DFT results

r2SCAN+rVV10 run on freestanding (001)-oriented antipolar Pbca ZrO2 thin film with a thickness of 6 cation layers, indexed on a 10.1 × 5.3 × 5.1 Å cell, clean surfaces, 1 Ti substituting for Zr per 53 Å² cell, dopants in the surface cation layer (remark: not checked against measurements) finished: avg. effective CN of Ti = 4.3, average bond length around titanium = 1.891 Å, ⟨q_Bader⟩ of Ti = 2.24 e, mean change in the vectors of bonds distant from the dopant sites = 0.00 Å
r2SCAN+rVV10 run on substrate-free Hf0.5Zr0.5O2 film 6 cation layers thick, cut parallel to the (-111) plane of the monoclinic P21/c crystal, Hf and Zr in alternate planes, with 2 H2O taken up on each face, doped with 1 Ti for Hf per 44 Å² cell, dopants in the second cation layer at the face with the higher vacuum level before doping (remark: not checked against measurements) finished: avg. effective CN of Ti = 6.0, average bond length around titanium = 2.019 Å, ⟨q_Bader⟩ of Ti = 2.35 e, mean change in the vectors of bonds distant from the dopant sites = 0.01 Å